We ran DFT (PBEsol) on tetragonal NbRhCo2 [P4/mmm] and found that its a is 3.699 Å, its c lattice constant is 3.644 Å, its calculated density is 10.45 g/cm^3 and its avg. NN distance rNN is 2.596 Å.